Simulation summary

Compound; System; Functional; Remark; Co Bader charge (ground state) [e]; Final-state Bader charge of Co, including the core-hole charge [e]; m_spin at the Co site (ground state) [μ_B]; Co local spin moment in the core-ionized state [μ_B]
bare Co(0001) surface; "surface Co atom (bonded to 9 Co, and to S of the adsorbate; 0.1 Å above the adsorbate-free surface's top heavy atom; one of 2 alike) beside the adsorbed product of the step EtSH → SEt* + H* (EtSH dissociates at a bond to H), θ = 1.19 nm⁻²"; r2SCAN on r2SCAN+rVV10 geometries; the product may have lower forms; 0.08; -0.03; 1.77; 0.49